DFT results

According to optB88-vdW, Hf$_2$TiNiSi$_4$ (#6) has a N(E) within ~0.2 eV of E$_F$ of 0.567 states/eV per atom. At the vdW-DF-cx level, RuCoSi$_2$ (#4) shows a net spin moment of 0.18 μ_B/atom. According to DFT-PBE, ordered Al$_{0.75}$In$_{0.25}$As (#215) (+1% uniaxial deformation along [110], cell otherwise fixed) has a ⟨d$_{NN}$⟩ of 2.517 angstrom, a smallest first-neighbour distance of aluminum of 2.499 angstrom and a maximum distance from Al to its first-shell neighbors of 2.507 angstrom. According to SevenNet-l3i5 (machine-learned potential), Mg2GeSiN4 (Pc) has a minimum optical phonon frequency ω$_{min}$ at the Γ point (imaginary modes negative) of 180.1 cm-1. According to DFT (LDA), BaPbZr2O6 (Pmm2) has a volume per atom of 14.2 A^3/atom. According to PET-OMat-S (machine-learned potential), Bi$_2$SbCl (#166) has a volume per atom of 29.5 A^3/atom. At the DFT-r2SCAN level, MgZn2-type ThMn$_2$ (sheared by +1.5% between the [0001] and [1$\bar{1}$00] axes) shows a N(E) within ~0.4 eV of E$_F$ of 1.056 states/eV per atom, a DOS spin polarization near E$_F$ of -33.71 %, a highest spin moment of any atom of 3.627 μB, a ΔE vs. the undeformed cell of 0.491 meV atom⁻¹ and a shear component of the stress tensor of 0.509 GPa. According to PBE+U, GdNd$_4$Ru$_8$Pb$_{15}$ (#6) (remark: 4f levels left out) has a calculated k-mesh bandgap (can be wider than the actual bandgap, values under 0.1 eV given as 0) of 0.00 eV. At the RPBE level, ordered Hf$_{0.5}$Ti$_{0.5}$O$_2$ (#30) (ε$_{biax}$ = +2.4% in the (001) plane, all other strains zero) shows a calculated electronic band gap of 2.87 eV. When Hf0.5Ti0.5O2 (orthorhombic, Pbcn) is measured, the optical gap is 3.42 eV (film, annealed, indirect allowed transition, XPS Hf:Ti 0.38:0.62, optical absorption). At the PET-OMat-S (machine-learned potential) level, Hg2SeTe (P3m1) (on the lattice of Cd2SeTe) shows a K$_0$ of 41 GPa. According to SCAN, TaW3Mo2N6 (P3m1) (-0.8% biaxial strain in the (0001) plane) has a N(E) within ~0.4 eV of E$_F$ of 0.477 states/eV per atom. At the PET-OMat-S (machine-learned potential) level, Ni$_3$SeO$_6$ (#146) (under biaxial strain of +0.5% in the (10$\bar{1}$0) plane) (remark: not the ground state) shows a volume per atom of 10.1 A^3/atom. According to PET-OMat-S (machine-learned potential), MgCo6Ge3Si3 (P-6m2) has a minimum optical phonon frequency ω$_{min}$ at the Γ point (imaginary modes negative) of -103.9 cm-1. At the BLYP level, ordered W$_{0.2}$Mo$_{0.8}$C (#38) shows a N(E) within ~0.2 eV of E$_F$ of 0.206 states/eV per atom. At the DFT (LDA) level, ordered CdTe$_{0.25}$S$_{0.75}$ (#215) (ε_[111] = +2.4%, uniaxial) shows an average electron effective mass of 0.06 mₑ. According to DFT-PBEsol, P2Se5 (Fdd2) has a hole effective mass (harmonic mean over directions) of 0.803 mₑ. According to DFT-PBE, VSe (P63/mmc) (remark: not the ground state) has a ρ of 6.060 g/cm³, a ⟨d$_{NN}$⟩ of 2.613 angstrom, an a of 3.761 angstrom, a unit-cell parameter c of 5.812 angstrom and an average Se-site bond length (6 nearest neighbors) of 2.613 angstrom. Experiment gives it a = 3.58, c = 5.98 Å (NiAs type, composition may deviate from nominal). At the PET-MAD-S 1.6 (machine-learned potential) level, IrInP (#216) shows a formation energy of -0.11 eV/atom. According to DFT-PBEsol, NaAg$_3$I$_4$ (#215) (ε$_{biax}$ = +1.5% in the (001) plane, all other strains zero) has a ⟨d$_{NN}$⟩ of 2.862 angstrom, a smallest first-neighbour distance of sodium of 3.055 angstrom and a maximum distance from Na to its first-shell neighbors of 3.055 angstrom. According to r2SCAN+D3(BJ), KBiHf2O6 (C2/m) has a formation energy of -2.72 eV/atom. According to DFT-r2SCAN, Nb3Ir (Pm-3n) (-1.2% biaxial strain in the (001) plane) has a ρ of 11.67 g/cm³, a ⟨d$_{NN}$⟩ of 2.629 angstrom, a smallest first-neighbour distance of iridium of 2.843 angstrom, a maximum distance from Ir to its first-shell neighbors of 2.886 angstrom and a strain perpendicular to the (001) plane of 0.705 %. In experiments on unstrained Nb3Ir (Pm-3n), the density is 11.52 g/cm³. At the DFT (LDA) level, Sn$_3$Si$_3$C$_4$Ge$_2$ (#156) (ε_[1$\bar{1}$00] = -4.5%, uniaxial) shows a N(E) within ~0.4 eV of E$_F$ of 0.150 states/eV per atom. At the GFN1-xTB (tight binding) level, moissanite-6H (silicon carbide) (under biaxial strain of +2% in the (10$\bar{1}$0) plane) shows an average electron effective mass of 0.60 mₑ. Experiment gives unstrained SiC (6H, P63mc) an electron mass of 0.61 m_e. At the PBE+U level, RbCuVO4 (P31c) shows a net spin moment of 0.14 μ_B/atom. According to DFT-PBEsol, Co$_3$Au (#221) has a minimum optical phonon frequency ω$_{min}$ at the Γ point (imaginary modes negative) of 98.65 cm-1. According to DFT-PBEsol, SrZn$_2$Ge$_2$ (#139) has a volume per atom of 19.9 A^3/atom. According to vdW-DF-cx, LiMg$_6$GaO$_8$ (#123) (ε_[110] = +1%, uniaxial) has an average electron effective mass of 0.43 mₑ. According to SevenNet-0 (machine-learned potential), rock-salt strontium telluride (under biaxial strain of +1.5% in the (001) plane) has a volume per atom of 39.0 A^3/atom. At the DFT-r2SCAN level, PtAg$_3$ (#221) (ε$_{biax}$ = +2.25% in the (001) plane, all other strains zero) shows a N(E) within ~0.2 eV of E$_F$ of 0.281 states/eV per atom, an avg. Fermi velocity v$_F$ of 10.02 10⁵ m/s, a ΔE vs. the undeformed cell of 14.10 meV atom⁻¹ and a mean biaxial stress (tension positive) of 5.664 GPa. At the DFT-r2SCAN level, In2Ga3AlAs6 (P1) (+1.2% biaxial strain in the (001) plane) shows a volume per atom of 25.0 A^3/atom. At the PET-OMAD-S (machine-learned potential) level, tungsten trioxide (WO$_3$) (#221) shows a minimum optical phonon frequency ω$_{min}$ at the Γ point (imaginary modes negative) of -190.8 cm-1. At the DFT-r2SCAN level, LiInHf$_2$O$_6$ (#146) (remark: doubtful: it includes the strain energy of another functional's geometry) shows a formation energy of -3.10 eV/atom.